DFT results

In2AlSc3N6 in P31m, neutral Sc monovacancy (V_{Sc}), 36 atoms per supercell
functional: r²SCAN+D3(BJ)
net magnetic moment of the simulation cell (spin only): 3 Bohr magnetons
highest spin magnetic moment among all atomic sites: 0.573 Bohr magnetons

spinel Sn3N4 in Fd-3m, neutral Sn monovacancy (V_{Sn}) (6-fold site), 28 atoms per supercell
functional: PBE
net magnetic moment of the simulation cell (spin only): 4.002 Bohr magnetons
highest spin magnetic moment among all atomic sites: 0.406 Bohr magnetons